Simulation summary

- melt-quenched amorphous zirconium-copper-aluminum-nickel (40 at.% Zr, 35 at.% Cu, 15 at.% Al and 10 at.% Ni): r²SCAN (remark: a learned potential made the glass; this method failed its lab check) total thermal conductivity at 300 K 4.60 W/(m K), electronic thermal conductivity at 300 K 4.03 W/(m K), vibrational thermal conductivity at 300 K 0.57 W/(m K)
- glassy Si27.6Ta8.3O40.4N23.7: HSE (remark: a learned potential made the glass) computed gap with tail states 3.081 eV